First-principles data

1. wurtzite AlN (P63mc), Mg on Al's site next to Mg on Al's site, charge 0, spin 1, about Cs symmetry, nucleus: Al with 4 N at 1.86 to 1.90 Å, 1.87 Å from the atom with the most spin, mean of 2 alike: HSE (remark: the isotropic part lacks core polarization) ²⁷Al isotropic hyperfine coupling constant -13.5 MHz, ²⁷Al anisotropic hyperfine constant b (A∥ = a + 2b) 0.45 MHz
2. α-Al₂O₃, carbon-zinc pair (C_O–Zn_Al), charge -1, spin 1, about C1 symmetry, nucleus: Al with 5 O at 1.87 to 2.01 Å and 1 C at 1.91 Å, 1.91 Å from the atom with the most spin: HSE (remark: the isotropic part lacks core polarization) ²⁷Al isotropic hyperfine coupling constant -25.2 MHz, ²⁷Al anisotropic hyperfine constant b (A∥ = a + 2b) 1.29 MHz